r2SCAN gives substitutional Ge on the As site at the As core of the undissociated 60° dislocation in GaAs (gallium arsenide) [F-43m, cubic] (Burgers vector 1/2⟨110⟩, line along ⟨110⟩, glide plane (111), core structure: glide set, with a 5/7 ring and a single period, one defect per 16.0 Å of line) a nearest-neighbor distance of Ge at the dislocation core, charge state +1 of 2.39 Å, a Löwdin Q(Ge), core site, charge state +1 of 0.05 e, a distance of the lowest-energy site from the dislocation core centre, charge state +1 of 0.8 Å and a Voronoi excess volume, before segregation, of its most favourable core site at charge +1 of 8.7 %.
r2SCAN gives an extra Ge atom in amorphous sp²-bonded BN (charge +1, mean over cells' lowest sites) (remark: this method missed its lab check; the glass is a bond-switching model; the guest binds to a flaw of the glass in some cells) a d_NN of Ge of 1.94 Å.